First-principles data

* YPtAu2 (I-4m2, #119), neutral Va_Pt defect, 36-atom cell: r2SCAN meta-GGA mean outward shift of the defect site's first shell of neighbours -0.015 Å, largest shift of a host atom 0.081 Å
* Ga4AlN4P (Imm2, #44), neutral Al_P defect, 50-atom cell: r2SCAN meta-GGA mean outward shift of the defect site's first shell of neighbours 0.086 Å, largest shift of a host atom 0.592 Å
* MoPt6Pd (P4/mmm, #123), neutral Pd_Mo defect, 32-atom cell: r2SCAN meta-GGA mean outward shift of the defect site's first shell of neighbours 0.033 Å, largest shift of a host atom 0.055 Å
* Rb2PtH6 (Fm-3m, #225), neutral Va_Pt defect, 36-atom cell: DFT (PBEsol) (remark: doubtful: the result may have an error that comes from the set-up or the analysis) mean outward shift of the defect site's first shell of neighbours -0.836 Å, largest shift of a host atom 2.648 Å
* ZrPd6Zn (P4/mmm, #123), neutral Zn_Pd defect (site 2 of 2), 32-atom cell: r2SCAN meta-GGA mean outward shift of the defect site's first shell of neighbours -0.016 Å, largest shift of a host atom 0.107 Å
* Pt2Ni3Al5 (P4/mmm, #123), neutral Pt_Al defect (site 3 of 3), 40-atom cell: r2SCAN meta-GGA mean outward shift of the defect site's first shell of neighbours 0.037 Å, largest shift of a host atom 0.105 Å
* cesium zirconate (Cmcm, #63), neutral Va_O defect (6-fold site), 36-atom cell: DFT (PBEsol) mean outward shift of the defect site's first shell of neighbours 0.083 Å, largest shift of a host atom 0.156 Å
* MnRh5Cu2 (I4/mmm, #139), neutral Rh_Mn defect, 32-atom cell: r2SCAN meta-GGA mean outward shift of the defect site's first shell of neighbours 0.000 Å, largest shift of a host atom 0.014 Å
* ScIrAu2 (P4/mmm, #123), neutral Va_Au defect, 32-atom cell: r2SCAN meta-GGA mean outward shift of the defect site's first shell of neighbours -0.055 Å, largest shift of a host atom 0.104 Å
* Ra2CuPoO6 (Fm-3m, #225), neutral Va_O defect, 40-atom cell: r2SCAN meta-GGA (remark: doubtful: the result may have an error that comes from the set-up or the analysis) mean outward shift of the defect site's first shell of neighbours 0.019 Å
* Zr2Cu2Ga3 (P2_1/m, #11), neutral Va_Ga defect (3-fold site), 28-atom cell: r2SCAN meta-GGA mean outward shift of the defect site's first shell of neighbours -0.747 Å, largest shift of a host atom 1.151 Å
* ordered InP0.375As0.625 (R3m, #160), neutral Va_In defect (site 5 of 8), 48-atom cell: r2SCAN meta-GGA mean outward shift of the defect site's first shell of neighbours -0.206 Å, largest shift of a host atom 0.271 Å
* Sc3IrGa3 (C2/m, #12), neutral Va_Ga defect (next to 1 Ga, 1 Ir and 7 Sc), 42-atom cell: r2SCAN meta-GGA mean outward shift of the defect site's first shell of neighbours -0.342 Å, largest shift of a host atom 2.431 Å
* SrCuMnTe3 (P2_1/m, #11), neutral Mn_Cu defect, 24-atom cell: DFT (PBEsol) mean outward shift of the defect site's first shell of neighbours 0.024 Å, largest shift of a host atom 0.089 Å
* FeCo3 (R-3m), neutral Fe vacancy, 36-atom cell: DFT (PBEsol) mean outward shift of the defect site's first shell of neighbours -0.039 Å, largest shift of a host atom 0.056 Å
* BaMgAu (P-6m2), neutral Au-on-Mg antisite, 24-atom cell: r2SCAN meta-GGA mean outward shift of the defect site's first shell of neighbours 0.100 Å, largest shift of a host atom 0.139 Å